DFT results

With PBEsol on HSE06 geometries, we obtain for a Cr$_\text{Zn}$ center in ZnO (charge +1, spin 3/2, about Cs symmetry, nucleus: Zn with 4 O at 1.95 to 2.05 Å, 3.21 Å from the atom with the most spin) (remark: the isotropic part lacks core polarization) an isotropic ⁶⁷Zn hyperfine coupling a of 3.12 MHz and an axial ⁶⁷Zn hyperfine coupling b (A∥ = a + 2b) of 0.18 MHz.